Simulation summary

HSE06@PBE predicts that a 2D sheet of monoclinic ordered Sn0.5Ge0.5Se0.5Te0.5 (space group Pm) (3-layer) has a theoretical band gap E_g of 0.74 eV.
DFT-PBE predicts that monoclinic C3Mo2Ta2 (space group Cm) has a theoretical band gap E_g of 0.00 eV.